r²SCAN predicts that CaYSi2 (Pmma) has a ρ of 3.40 g/cm3, a decomposition energy (negative if stable) of 6 meV atom⁻¹, an energy of cohesion of 4.63 eV/atom and a N(EF) of 0.34 per eV per atom. r²SCAN+rVV10 predicts that Ru4CsP3 (P4/mmm) has a ρ of 6.80 g/cm3, a decomposition energy (negative if stable) of 80 meV atom⁻¹, an energy of cohesion of 5.32 eV/atom and a N(EF) of 0.73 per eV per atom.